* the reaction TaH(NH2)Cp2* → TaHCp2* + NH2* on N-terminated ε-TaN(10-11): rev-vdW-DF2 (remark: this method missed its lab check; an adsorbate's ring lies on the surface, and has nearly left its metal) E<sub>TS</sub> − E<sub>IS</sub>, with the adsorbed reactant as initial state 1.08 eV
* HfO<sub>2</sub> (amorphous, 6.7 surface F per nm²), intact adsorbed hexafluoroacetylacetone (enol), coverage 0.84 per nm²: r2SCAN on r2SCAN+rVV10 geometries (remark: one small patch, and a learned potential made the glass; the surface is metastable, as it has a lower form; a bond of the surface opens) ΔE<sub>vac</sub> (adsorbate-covered minus adsorbate-free surface) 0.25 eV
* β-Ga2O3 in C2/m, S on O's site next to Zn on Ga's site, charge -1, on the O site with 3 Ga at 1.84 to 1.94 Å and the Ga site with 4 O at 1.84 to 1.87 Å, atom: Ga with 5 O at 1.94 to 2.13 Å and 1 S at 2.25 Å, 2.3 Å from the defect: HSE06 ΔSCF on r2SCAN geometries (remark: such values missed their lab check, which had only other elements) Ga 2p BE shift referenced to the same crystallographic site in the pristine host -0.39 eV, Ga 2p core-level binding energy shift relative to the average over Ga sites in the perfect crystal -0.44 eV
* amorphous HfO2 on amorphous SiO2, O atom (bonded to 1 H at 0.97 Å and 3 Hf at 2.18 to 2.33 Å; bonded to the added H; 3.2 Å into the amorphous HfO2 from the interface) at interstitial H (charge +1; 4.0 Å into the amorphous HfO2 from the interface) in a stack: HSE06 ΔSCF (remark: atoms' shifts narrowly missed their lab check; one small model of the interface; includes a wider rearrangement of the stack) defect-induced shift in the O 1s binding energy of the same atom 2.34 eV
* beryllium- and silicon-codoped wurtzite AlN, with 25% and 25% of cation sites occupied, respectively, stress-free, one quasi-random Al24Be12Si12N48 cell, uniform polarization reversal through the layered hexagonal structure: HSE06 on r2SCAN+rVV10 geometries calculated band gap E<sub>g</sub> (at the transition state) 3.32 eV
* the reaction Ru(CH2CHCHCH2)(PhEt)* → Ru(CH2CHCCH2)(PhEt)* + H* on Ru(10-15) precovered with 5.9 CO per nm², 1.69 nm² cell, PhEt: ethylbenzene: r2SCAN+rVV10//rev-vdW-DF2 (remark: the same calculation in rev-vdW-DF2 missed its lab check on clean surfaces' barriers; any barrier to entering the layer is left out) energy of the activated complex relative to the reactant in the gas phase -3.87 eV
* zinc-blende ZnS in F-43m, chlorine interstitial, in the lowest form on its migration path: DFT-HSE06 (remark: a rival form or path lies close; not checked against measurements) charge-state +1 relaxation volume, Fermi level pinned to the valence band edge 30.3 Å³, relaxation volume of the defect with charge +1, electron chemical potential at the CBM 40.4 Å³
* ZnInGaO4 in R3m, La on Ga's site, ordered model, neutral, 1e20 defects/cm³, 300 K, relaxation-time approximation: PBEsol (partly with r2SCAN force constants) + T-matrix and Boltzmann transport (remark: the same calculation in r2SCAN missed its lab check; the real, disordered material conducts heat much less well) phonon MFP at 50% thermal conductivity accumulation 210 nm
* α-cristobalite SiO<sub>2</sub>(101) at a hydroxyl coverage of 4.9 nm⁻² (one OH per silanol Si), reaction B-O-H* + AlMe3 → B-O-AlMe2* + CH4 (next cycle's ligand exchange; following O-H* + BCl3 → O-BCl2* + HCl and then O-BCl2* + H2O → O-BCl(OH)* + HCl and then O-BCl(OH)* + H2O → O-B(OH)2* + HCl; the grafted B is bonded to one O of the surface), 1.63 nm² cell: transition-state theory on rev-vdW-DF2//r2SCAN+rVV10 (remark: r2SCAN+rVV10 missed its lab check on barriers) common logarithm of the reaction rate in s⁻¹ per open site under 1 Torr of reactant gas at 300 °C 4.4, common logarithm of the reaction rate in s⁻¹ per open site under 1 Torr of reactant gas at 400 °C 3.8, log10(k<sub>f</sub>/s⁻¹) at 100 °C starting from the adsorbed pre-reaction complex 7.8, log10(k<sub>f</sub>/s⁻¹) at 200 °C starting from the adsorbed pre-reaction complex 9.0, log10(k<sub>f</sub>/s⁻¹) at 300 °C starting from the adsorbed pre-reaction complex 9.7, log10(k<sub>f</sub>/s⁻¹) at 400 °C starting from the adsorbed pre-reaction complex 10.2
* reaction Cu(dmap)* → Cu(CH3N(CH3)CH2C(CH3)O)* + H* on Al/Cu-terminated η2-CuAl(001) (axes b < c < a), dmap: 1-dimethylamino-2-propoxide: RPBE//rev-vdW-DF2 (remark: this method puts whole depositions too far uphill) reaction energy with each species adsorbed separately 0.64 eV
* (V_O + H) near the interface of monolayer MoS<sub>2</sub> with an overlying amorphous SiO<sub>2</sub> film, 1.8 Å into the amorphous SiO2 from interface 1: r2SCAN+rVV10 (remark: one site in one model; includes a wider rearrangement of the stack; not checked against measurements) binding energy (positive if bound) relative to interstitial H 5.1 Å into the amorphous SiO2 (Fermi level at the VBM of monolayer MoS2) 0.86 eV, binding energy (positive if bound) relative to interstitial H 5.1 Å into the amorphous SiO2 (Fermi level at the CBM of monolayer MoS2) 1.44 eV
* a-In-Ga-O (cation ratio In:Ga = 2:1), In atom (bonded to 6 O at 2.14 to 2.35 Å), defect-free, quenched sample 8: r2SCAN with semicore states (remark: such values missed their lab check, which had only other elements; a learned potential made the glass; the sign means little, as η is near 1) ¹¹⁵In nuclear quadrupole coupling constant (C_Q) 195 MHz